Formula & Symmetry & Case & Theory & Remark & Result \\
\hline
Y$_4$CoAg$_3$ & P4/mmm & - & r²SCAN & - & mean Bader basin volume (Y) 16.9 Å³; mean Bader basin volume (Co) 25.6 Å³; mean Bader basin volume (Ag) 29.7 Å³ \\
Ta$_2$VB$_6$ & P6/mmm & - & r²SCAN & With all its spins parallel, the crystal lies 1.7 meV per spin above this order in r2SCAN, which is far less than in the model. So its spins don't follow the model, and none of these values can be relied on & mean spins with what they induce (V) 0.43 μB \\
La$_2$Zn$_3$Sn$_6$ & Cmcm & - & r²SCAN & - & mean Bader basin volume (La) 24.0 Å³; mean Bader basin volume (Zn) 18.0 Å³; mean Bader basin volume (Sn) 29.0 Å³ \\
Zr$_3$TlIn$_2$ & P4/mmm & - & r²SCAN & - & reflectance (450 nm) 47 %; reflectance (550 nm) 45 %; reflectance (633 nm) 49 %; reflectance (650 nm) 50 % \\
ScPd$_6$As & P4/mmm & - & r²SCAN & - & states at the Fermi level per eV per atom of its element (Sc 3d) 0.17; states at the Fermi level per eV per atom of its element (Pd 4d) 0.21; states at the Fermi level per eV per atom of its element (As 4s) 0.018; states at the Fermi level per eV per atom of its element (As 4p) 0.50 \\
ordered Sr$_{0.2}$Ca$_{0.8}$Sn$_3$ & P4/mmm & - & r²SCAN & - & energy of formation -0.36 eV/atom \\
V$_6$GaSn & Pm-3 & - & r²SCAN & - & shear modulus 72.3 GPa; Young's modulus 182 GPa; Poisson ratio 0.26; density 6.86 g/cm³; hydrostatic bulk modulus 125 GPa; universal anisotropy index 0.12 \\
Y$_6$Co$_2$Ge & Immm & - & r²SCAN & - & nearest neighbours (Co–Co) 2.20 Å; nearest neighbours (Y–Co) 2.73 Å; nearest neighbours (Y–Ge) 3.03 Å \\
Mo$_5$GeB$_2$ & I4/mcm & - & r²SCAN & - & shear modulus 135 GPa; Young's modulus 347 GPa; Poisson ratio 0.29; density 9.27 g/cm³; hydrostatic bulk modulus 271 GPa; universal anisotropy index 0.27 \\
Ba6SnGe2 & Immm & - & r²SCAN & - & mean Bader basin volume (Ba) 36.4 Å³; mean Bader basin volume (Sn) 68.5 Å³; mean Bader basin volume (Ge) 41.2 Å³ \\
C$_9$H$_9$N$_3$O$_2$ & P-1 & - & r²SCAN+rVV10 & - & electron mass (at 14° from the normal to the ab plane) 1.3 m_e; electron mass (at 2° from [1−10]) 6.2 m_e \\
KRh2SbP & I4mm & 121Sb Mössbauer spectrum & r²SCAN & - & isomer shift against InSb (Sb) 0.16 mm/s; quadrupole coupling (Sb) 6.19 mm/s; field gradient Vzz (Sb) -14.1 ×10²¹ V/m²; field gradient's asymmetry (Sb) 0.00 \\
Ca$_3$Au$_2$Sn & P4/mmm & - & r²SCAN & - & field gradient Vzz (Sn) -18.4 ×10²¹ V/m²; field gradient's asymmetry (Sn) 0.00 \\
FeAgZn$_4$ & P4/mmm & - & r²SCAN & - & colour CIELAB (L*) 82; colour CIELAB (a*) 5; colour CIELAB (b*) -3; colour CIELAB (C*) 5 \\
CeEuF6 & Fm-3m & - & r²SCAN & - & nearest neighbours (Ce–F) 2.25 Å; nearest neighbours (Eu–F) 2.30 Å \\
Rb2MnI2Br4 & I4/mmm & - & HSE06 & - & calculated gap of one spin 3.37 eV \\